When Ca13Mg8Te7O42 (R3) is calculated with r2SCAN, the formation energy is -2.50 eV per atom.
We ran r2SCAN on rhombohedral SrHfP2 (No. 166) and found that its formation energy is -1.40 eV per atom.